Calculated properties

compound & space group & theory & result \\
\hline
Ba2YVO6 & Fm-3m & r²SCAN & enthalpy of formation -3.20 eV atom⁻¹ \\
PuIF & P4/nmm & r2SCAN+rVV10 & ⟨V$_{Bader}$⟩(Pu) 22.0 Å3; ⟨V$_{Bader}$⟩(I) 37.3 Å3; ⟨V$_{Bader}$⟩(F) 12.4 Å3 \\
C20H20Br4I2N4 & P-1 & r2SCAN+rVV10 & compression modulus 14 GPa \\
Cu$_{2}$Mn$_{3}$Sn(PO$_{4}$)$_{6}$ & P1 & r2SCAN+U & principal component of the electric field gradient at the tin site -8.66 ×10²¹ V/m²; asymmetry parameter of the electric field gradient at Sn 0.47 \\
Y$_{8}$GeP$_{3}$S$_{4}$ & R$\bar{3}$m & r²SCAN & hyperbolic spectral bandwidth Δ(ħω) 0.00 eV; mean imaginary dielectric constant ε₂ due to interband transitions at wavelengths of 800 to 2500 nm 1.3 \\
CaLa$_{2}$Y$_{3}$Te$_{6}$ & C2/m & r2SCAN+rVV10 & average partial charge on calcium by Bader partitioning 1.43 e; average partial charge on lanthanum by Bader partitioning 1.42 e; average partial charge on yttrium by Bader partitioning 1.68 e; average partial charge on tellurium by Bader partitioning -1.55 e \\
Tl$_{4}$PoCl$_{2}$ & I$\bar{4}$2d & r2SCAN+rVV10 & mean atomic volume 32.1 A^3/atom \\
Hf6FeSb2 & P-62m & r²SCAN & mass density 12.3 g cm⁻³ \\
Ca$_{5}$MgZn$_{2}$ & I4/mcm & r²SCAN & principal component of the electric field gradient at the magnesium site -0.30 ×10²¹ V/m²; asymmetry parameter of the electric field gradient at Mg 0.00; absolute value of the nuclear quadrupole coupling constant of magnesium 1.43 MHz; highest nuclear quadrupole resonance frequency of magnesium 0.430 MHz; principal component of the electric field gradient at the zinc site -2.79 ×10²¹ V/m²; asymmetry parameter of the electric field gradient at Zn 0.19 \\
MgTa$_{2}$Ir$_{3}$ & P4/mmm & r²SCAN & CIELAB lightness L* 77; CIELAB red-green coordinate a* 1; color parameter b* -3; chroma in the CIE L*a*b* colour space 3 \\
ScPd$_{2}$InGa$_{2}$ & P$\bar{3}$m1 & r²SCAN & CIELAB lightness L* 78; CIELAB red-green coordinate a* 6; color parameter b* 9; chroma in the CIE L*a*b* colour space 10 \\
C22H28I2N4O2PtS2 & P-1 & r2SCAN+rVV10 & d$_{NN}$(N–H) 1.02 Å; d$_{NN}$(H–C) 1.08 Å; d$_{NN}$(C–O) 1.23 Å; d$_{NN}$(N–C) 1.32 Å; closest C–C contact distance 1.38 Å; d$_{NN}$(C–S) 1.70 Å \\